DFT results

Within HSE06+D3, an atomically thin sheet of SiTe (space group Cmc21, No. 36) (3-layer-thick film) is found to have an electron affinity of 3.76 eV. Within PET-OMAD-S (machine-learned potential), HgCdMg2Te4 (space group I-4, No. 82) is found to have a bulk modulus of 38 GPa. The (11-20) surface of RbMgSbBr6 (space group P312) (3.5 Å film) was studied in r²SCAN (remark: doubtful: the cell's symmetry or starting geometry may have kept it from a lower structure), where its electron affinity equals 4.24 eV. A Mn substitutional on Si (MnSi) (site 3 of 3) in moissanite-6H (SiC) (on 1 of 24 sublattice sites) was studied in GGA-PBEsol, where its net spin moment of the cell equals 3 μB and its largest spin moment on one atom equals 2.443 μB. A (110)-oriented surface of TiZrO4 (space group I41md, No. 109) (film thickness 9.4 Å) was studied in HSE, where its surface energy equals 0.88 J/m2. A neutral missing N atom (VN) (4-fold site) in Sr3Li4Ge2N6 (space group C2/m, No. 12) (45-site supercell, all Δμ = 0 relative to the elemental phases) was studied in LDA (remark: doubtful: it includes the strain energy of another functional's geometry), where its formation energy equals 3.58 eV. NiMn2Pt6Fe3 (space group C2/m, No. 12) was studied in HSE (remark: not the ground state; doubtful: the cell isn't fully relaxed), where its density of states within about 0.4 eV of the Fermi level equals 0.239 states/eV per atom, its spin polarisation near the Fermi level equals -14.28 %, its largest spin moment on one atom equals 4.330 μB and its energy of mixing from FePt2Ni and FePt2Mn in the P4/mmm structure equals 22.77 meV/atom. The (110) surface of TiNiCuAl (space group F-43m) (10.4 Å film) was studied in LDA, where its work function equals 4.50 eV. Within GGA-PBEsol, a (001)-oriented surface of InCu3Au (space group Imma, No. 74) (film thickness 19.1 Å) is found to have a work function of 4.41 eV. Within PET-OMAD-S (machine-learned potential), YLa5As6 (space group C2/m, No. 12) is found to have a volume of 28.2 Å³/atom. Within GGA-PBEsol, the (010) surface of ScCoTiSi2 (space group C2/m) (7.7 Å film) is found to have a work function of 4.31 eV. A neutral missing Ge atom (Va(Ge)) in V6GeSb (space group Pm-3, No. 200) (32-atom host supercell) was studied in PBEsol+DMFT, where its largest lasting moment of a d shell in the paramagnet equals 0.365 μB and its largest instantaneous moment of a d shell equals 1.943 μB.